HfPbGe2O8 in Cmmm
functional: r2SCAN meta-GGA
orientationally averaged effective hole mass (harmonic average): 1.605 mₑ
shear modulus (VRH average): 101.3 GPa
E_VRH: 262.8 GPa
ν (Hill average): 0.297
polycrystalline longitudinal sound velocity: 6.582 km s⁻¹

HfVBr6 in P-31m
functional: rVV10
remark: doubtful
orientationally averaged effective hole mass (harmonic average): 8.903 mₑ

Zr2PtS4Se2 in P3m1
functional: rVV10
remark: doubtful: the gap is so narrow that the bands may be inverted
orientationally averaged effective hole mass (harmonic average): 1.090 mₑ

SrSbH in R3m
functional: GLLB-SC
orientationally averaged effective hole mass (harmonic average): 0.282 mₑ

NiSc2SiO6 in R-3
functional: r2SCAN meta-GGA
remark: doubtful
orientationally averaged effective hole mass (harmonic average): 4.191 mₑ

Ag2Li2ZrO4 in C2/m
functional: r2SCAN meta-GGA
orientationally averaged effective hole mass (harmonic average): 1.220 mₑ
highest phonon frequency at q = 0 for the cell used in the calculation: 612.2 cm^-1

Sr2AuAs in R-3m
functional: rMS-RPBEl
orientationally averaged effective hole mass (harmonic average): 0.611 mₑ

Rb2SrSnTe4 in I-42m
functional: GGA-PBEsol
remark: doubtful
orientationally averaged effective hole mass (harmonic average): 1.319 mₑ

K2GaF5 in P4/mmm
functional: optB88-vdW
remark: doubtful
orientationally averaged effective hole mass (harmonic average): 3.765 mₑ

GaAl4As2P3 in I-4m2
functional: TM
orientationally averaged effective hole mass (harmonic average): 0.329 mₑ

Li2Mg2InGaO6 in C2
functional: rev-vdW-DF2
orientationally averaged effective hole mass (harmonic average): 1.219 mₑ

K2CdThS4 in P2/m
functional: GGA-PBEsol
orientationally averaged effective hole mass (harmonic average): 0.775 mₑ
shear modulus (VRH average): 19.20 GPa
E_VRH: 50.03 GPa
highest phonon frequency at q = 0 for the cell used in the calculation: 292.6 cm^-1
ν (Hill average): 0.303
polycrystalline longitudinal sound velocity: 3.910 km s⁻¹

CdIn4P4Se in R3m
functional: mBEEF
orientationally averaged effective hole mass (harmonic average): 0.211 mₑ

Cs2TaOBr4Cl in I4mm
functional: GGA-PBEsol
remark: doubtful
orientationally averaged effective hole mass (harmonic average): 1.008 mₑ

CdIn2SiAs3P in Cm
functional: r2SCAN meta-GGA
orientationally averaged effective hole mass (harmonic average): 0.165 mₑ
highest phonon frequency at q = 0 for the cell used in the calculation: 433.2 cm^-1
alloy formation enthalpy from the I-42m parent compounds CdIn2SiAs4 and CdIn2SiP4: 2.739 meV/atom

ScY2LuO6 in P3m1
functional: r2SCAN meta-GGA
orientationally averaged effective hole mass (harmonic average): 1.000 mₑ

Ag3InGa2S6 in C2/m
functional: TASK
remark: doubtful
orientationally averaged effective hole mass (harmonic average): 0.619 mₑ

MgCd2SSe2 in P3m1
functional: TASK
orientationally averaged effective hole mass (harmonic average): 0.607 mₑ

K2HgBrCl3 in Cm
functional: GGA-PBEsol
remark: doubtful
orientationally averaged effective hole mass (harmonic average): 1.444 mₑ

LiScAuGa in F-43m
functional: GGA-PBEsol
orientationally averaged effective hole mass (harmonic average): 0.380 mₑ
shear modulus (VRH average): 53.81 GPa
E_VRH: 136.9 GPa
C11: 134.7 GPa
C12: 82.48 GPa

Tl2PtBr5F in I4mm
functional: r2SCAN meta-GGA
remark: doubtful
orientationally averaged effective hole mass (harmonic average): 1.180 mₑ

Nb2S5 in C2/m
functional: r2SCAN meta-GGA
remark: doubtful: it relaxed to a cell whose proportions differ from the given one's by over 8%
orientationally averaged effective hole mass (harmonic average): 1.071 mₑ
shear modulus (VRH average): 9.72 GPa
E_VRH: 24.85 GPa
ν (Hill average): 0.279
polycrystalline longitudinal sound velocity: 3.334 km s⁻¹

Li2HgSiS2Se2 in C2
functional: rev-vdW-DF2
remark: doubtful
orientationally averaged effective hole mass (harmonic average): 1.330 mₑ

CaMg2P2O8 in R-3
functional: DFT-LDA
remark: doubtful
orientationally averaged effective hole mass (harmonic average): 3.155 mₑ

Ti2Ir2BiSb in P-4m2
functional: GGA-PBEsol
orientationally averaged effective hole mass (harmonic average): 0.498 mₑ
shear modulus (VRH average): 57.96 GPa
E_VRH: 155.4 GPa
C11: 241.5 GPa
C12: 119.7 GPa

BeAlSiPN2 in Cc
functional: r²SCAN+D3(BJ)
orientationally averaged effective hole mass (harmonic average): 0.849 mₑ

Sr2CaMgZn2N4 in Amm2
functional: r2SCAN meta-GGA
orientationally averaged effective hole mass (harmonic average): 0.734 mₑ

Ag2PdS2 in Cmc21
functional: r²SCAN+rVV10
orientationally averaged effective hole mass (harmonic average): 0.716 mₑ

Rb2CsNbO4 in I-42m
functional: GGA-PBEsol
remark: doubtful
orientationally averaged effective hole mass (harmonic average): 2.887 mₑ

Tl3OCl in C2/m
functional: r2SCAN meta-GGA
orientationally averaged effective hole mass (harmonic average): 0.299 mₑ

BaAlGaTe4 in P-42m
functional: DFT-LDA
orientationally averaged effective hole mass (harmonic average): 0.280 mₑ
shear modulus (VRH average): 15.75 GPa
E_VRH: 39.81 GPa
highest phonon frequency at q = 0 for the cell used in the calculation: 327.6 cm^-1
alloy formation enthalpy from the P4/nbm parent compounds BaAl2Te4 and BaGa2Te4: 1.043 meV/atom
ν (Hill average): 0.264

YNaOS in R-3m
functional: DFT-LDA
orientationally averaged effective hole mass (harmonic average): 2.219 mₑ